DFT results

| formula | symmetry | system | method | computed band gap [eV] |
|---|---|---|---|---|
| La$_{2}$Cu$_{4}$AsP$_{3}$ | Amm2 | - | DFT-r2SCAN | 0.0 |
| Co2Ag2Cu | R3m | (11-20) surface, 8.0 Å film | DFT-r2SCAN | 0.0 |
| MgAu$_{8}$Ga$_{2}$ | C2/m | (110) surface, 7.7 Å film | DFT-PBEsol | 0.0 |
| In2MnTeO8 | Cmmm | (010) surface, 10.4 Å film | HISS | 2.3 |